DFT results

DFT (PBEsol) predicts that C15 ScAl2 [Fd-3m] has a density of states within about 0.4 eV of the Fermi level of 0.547 states/eV per atom.

PBE+D3(BJ) predicts that Se substituting for S in 2H-TaS2 [P63/mmc] (1 in 16) (remark: doubtful) has a density of states within about 0.4 eV of the Fermi level of 0.603 states/eV per atom.

DFT (PBE) gives a neutral Au vacancy in L10 AuCu [P4/mmm] (32-atom cell) a density of states within about 0.4 eV of the Fermi level of 0.300 states/eV per atom.

r2SCAN meta-GGA predicts that Ag replacing Au (AgAu) in LaAu [Cmcm, No. 63] (under -0.5% of biaxial strain in the (001) plane, 1 in 12) has a density of states within about 0.4 eV of the Fermi level of 0.740 states/eV per atom.